DFT results

Formula & Space group & Theory & Theoretical minimum direct band gap [eV] \\
\hline
triclinic C11H20N2O3 & P1 & SCAN0 & 7.548 \\